Simulation summary

wurtzite GaSb (P63mc) by r2SCAN and r2SCAN+rVV10 -> maximum polar LO phonon wavenumber 235 cm-1; vs measured: GaSb (zincblende, F-43m): zone-centre LO phonon = 241 cm⁻¹ (single crystal, 300 K, Raman scattering)